Within DFT-r2SCAN, La6RuIr (R-3) is found to have a ⟨V_Bader⟩(La) of 35.1 Å^3, a ⟨V_Bader⟩(Ru) of 34.8 Å^3 and a ⟨V_Bader⟩(Ir) of 37.0 Å^3.
Within DFT-r2SCAN, CaZr2H7 (I4mm) is found to have a ⟨V_Bader⟩(Ca) of 12.1 Å^3, a ⟨V_Bader⟩(Zr) of 13.9 Å^3 and a ⟨V_Bader⟩(H) of 7.3 Å^3.
Within DFT-r2SCAN, HfFeP (P-62m) is found to have a ⟨V_Bader⟩(Hf) of 12.6 Å^3, a ⟨V_Bader⟩(Fe) of 12.2 Å^3 and a ⟨V_Bader⟩(P) of 17.3 Å^3.
Within DFT-r2SCAN, Sc3CrPd12 (P4/mmm) is found to have a ⟨V_Bader⟩(Sc) of 9.8 Å^3, a ⟨V_Bader⟩(Cr) of 11.0 Å^3 and a ⟨V_Bader⟩(Pd) of 17.3 Å^3.
RbNiH3 (P63/mmc) was studied in DFT-r2SCAN, where its ⟨V_Bader⟩(Rb) equals 28.5 Å^3, its ⟨V_Bader⟩(Ni) equals 12.8 Å^3 and its ⟨V_Bader⟩(H) equals 9.3 Å^3.
Y3SnSe2 (C2/c) was studied in r2SCAN+rVV10, where its ⟨V_Bader⟩(Y) equals 16.5 Å^3, its ⟨V_Bader⟩(Sn) equals 40.0 Å^3 and its ⟨V_Bader⟩(Se) equals 32.8 Å^3.
Within r2SCAN+rVV10, C28H20Cl8N4O10 (P-1) is found to have a ⟨V_Bader⟩(C) of 9.4 Å^3, a ⟨V_Bader⟩(H) of 6.1 Å^3, a ⟨V_Bader⟩(O) of 16.0 Å^3, a ⟨V_Bader⟩(N) of 7.0 Å^3 and a ⟨V_Bader⟩(Cl) of 29.1 Å^3.
Within DFT-r2SCAN, FeRhAu2 (P4mm) is found to have a ⟨V_Bader⟩(Fe) of 10.2 Å^3, a ⟨V_Bader⟩(Rh) of 15.8 Å^3 and a ⟨V_Bader⟩(Au) of 18.0 Å^3.
ZnIn2Cl4 (P21) was studied in r2SCAN+rVV10, where its ⟨V_Bader⟩(Zn) equals 11.8 Å^3, its ⟨V_Bader⟩(In) equals 30.2 Å^3 and its ⟨V_Bader⟩(Cl) equals 30.2 Å^3.
Within r2SCAN+rVV10, C12H15NOS (P-1) is found to have a ⟨V_Bader⟩(C) of 9.8 Å^3, a ⟨V_Bader⟩(H) of 6.1 Å^3, a ⟨V_Bader⟩(O) of 17.3 Å^3, a ⟨V_Bader⟩(N) of 12.5 Å^3 and a ⟨V_Bader⟩(S) of 25.1 Å^3.
Within DFT-r2SCAN, Mg13Rh (C2/m) is found to have a ⟨V_Bader⟩(Mg) of 15.9 Å^3 and a ⟨V_Bader⟩(Rh) of 82.0 Å^3.
VNi6Pt5 (Immm) was studied in DFT-r2SCAN, where its ⟨V_Bader⟩(V) equals 9.2 Å^3, its ⟨V_Bader⟩(Ni) equals 10.3 Å^3 and its ⟨V_Bader⟩(Pt) equals 16.6 Å^3.
Li2PbGeSe2S2 (C2) was studied in DFT-r2SCAN, where its ⟨V_Bader⟩(Li) equals 3.9 Å^3, its ⟨V_Bader⟩(Pb) equals 26.3 Å^3, its ⟨V_Bader⟩(Ge) equals 13.6 Å^3, its ⟨V_Bader⟩(Se) equals 35.4 Å^3 and its ⟨V_Bader⟩(S) equals 31.9 Å^3.
YRh2PtB (P4/mmm) was studied in DFT-r2SCAN, where its ⟨V_Bader⟩(Y) equals 13.3 Å^3, its ⟨V_Bader⟩(Rh) equals 17.6 Å^3, its ⟨V_Bader⟩(Pt) equals 19.9 Å^3 and its ⟨V_Bader⟩(B) equals 6.2 Å^3.
Sr3Zn2Al3 (Cmcm) was studied in DFT-r2SCAN, where its ⟨V_Bader⟩(Sr) equals 22.2 Å^3, its ⟨V_Bader⟩(Zn) equals 28.9 Å^3 and its ⟨V_Bader⟩(Al) equals 30.0 Å^3.
CaTiNbIr2 (I-4m2) was studied in DFT-r2SCAN, where its ⟨V_Bader⟩(Ca) equals 13.8 Å^3, its ⟨V_Bader⟩(Ti) equals 11.0 Å^3, its ⟨V_Bader⟩(Nb) equals 15.9 Å^3 and its ⟨V_Bader⟩(Ir) equals 29.7 Å^3.
Ta5S8 (C2/m) was studied in r2SCAN+rVV10, where its ⟨V_Bader⟩(Ta) equals 13.2 Å^3 and its ⟨V_Bader⟩(S) equals 21.0 Å^3.
Bi2ScInO6 (R3) was studied in DFT-r2SCAN, where its ⟨V_Bader⟩(Bi) equals 19.0 Å^3, its ⟨V_Bader⟩(Sc) equals 8.6 Å^3, its ⟨V_Bader⟩(In) equals 11.8 Å^3 and its ⟨V_Bader⟩(O) equals 13.8 Å^3.
Within r2SCAN+rVV10, ordered Mg0.5Zn0.5Se (Cm) is found to have a ⟨V_Bader⟩(Mg) of 6.7 Å^3, a ⟨V_Bader⟩(Zn) of 14.8 Å^3 and a ⟨V_Bader⟩(Se) of 37.7 Å^3.
Ta4NbW4 (I4/mmm) was studied in DFT-r2SCAN, where its ⟨V_Bader⟩(Ta) equals 16.0 Å^3, its ⟨V_Bader⟩(Nb) equals 15.8 Å^3 and its ⟨V_Bader⟩(W) equals 18.1 Å^3.
CuCoGaF6 (P-31c) was studied in r2SCAN+U, where its ⟨V_Bader⟩(Cu) equals 12.8 Å^3, its ⟨V_Bader⟩(Co) equals 9.4 Å^3, its ⟨V_Bader⟩(Ga) equals 6.6 Å^3 and its ⟨V_Bader⟩(F) equals 13.2 Å^3.
Within DFT-r2SCAN, MnPd9Cu2 (P4/mmm) is found to have a ⟨V_Bader⟩(Mn) of 10.6 Å^3, a ⟨V_Bader⟩(Pd) of 15.5 Å^3 and a ⟨V_Bader⟩(Cu) of 11.2 Å^3.
BaPd4SnAs2 (P4/mmm) was studied in DFT-r2SCAN, where its ⟨V_Bader⟩(Ba) equals 24.2 Å^3, its ⟨V_Bader⟩(Pd) equals 19.9 Å^3, its ⟨V_Bader⟩(Sn) equals 17.5 Å^3 and its ⟨V_Bader⟩(As) equals 21.3 Å^3.
Within r2SCAN+rVV10, CH9Cl2N5 (P21/c) is found to have a ⟨V_Bader⟩(C) of 4.4 Å^3, a ⟨V_Bader⟩(H) of 2.8 Å^3, a ⟨V_Bader⟩(N) of 13.7 Å^3 and a ⟨V_Bader⟩(Cl) of 33.0 Å^3.
Within r2SCAN+U, PbCu2F6 (C2/m) is found to have a ⟨V_Bader⟩(Pb) of 22.2 Å^3, a ⟨V_Bader⟩(Cu) of 9.1 Å^3 and a ⟨V_Bader⟩(F) of 14.9 Å^3.
Within DFT-r2SCAN, GdFe2Ge2 (I4/mmm) is found to have a ⟨V_Bader⟩(Gd) of 17.2 Å^3, a ⟨V_Bader⟩(Fe) of 13.7 Å^3 and a ⟨V_Bader⟩(Ge) of 19.9 Å^3.
Within DFT-r2SCAN, TiIrGe (Ima2) is found to have a ⟨V_Bader⟩(Ti) of 10.0 Å^3, a ⟨V_Bader⟩(Ir) of 19.8 Å^3 and a ⟨V_Bader⟩(Ge) of 15.5 Å^3.
La3ZnN (Pnma) was studied in r2SCAN+rVV10, where its ⟨V_Bader⟩(La) equals 25.8 Å^3, its ⟨V_Bader⟩(Zn) equals 34.9 Å^3 and its ⟨V_Bader⟩(N) equals 15.2 Å^3.
Within DFT-r2SCAN, MnZr5N6 (C2/m) is found to have a ⟨V_Bader⟩(Mn) of 9.7 Å^3, a ⟨V_Bader⟩(Zr) of 11.3 Å^3 and a ⟨V_Bader⟩(N) of 12.8 Å^3.
Cs2WS4 (Pnma) was studied in r2SCAN+rVV10, where its ⟨V_Bader⟩(Cs) equals 37.3 Å^3, its ⟨V_Bader⟩(W) equals 15.2 Å^3 and its ⟨V_Bader⟩(S) equals 35.2 Å^3.
Ba2Pt6InAl (R-3m) was studied in DFT-r2SCAN, where its ⟨V_Bader⟩(Ba) equals 27.3 Å^3, its ⟨V_Bader⟩(Pt) equals 25.2 Å^3, its ⟨V_Bader⟩(In) equals 19.2 Å^3 and its ⟨V_Bader⟩(Al) equals 5.6 Å^3.
Within DFT-r2SCAN, EuAgP (P63/mmc) is found to have a ⟨V_Bader⟩(Eu) of 19.8 Å^3, a ⟨V_Bader⟩(Ag) of 21.1 Å^3 and a ⟨V_Bader⟩(P) of 25.5 Å^3.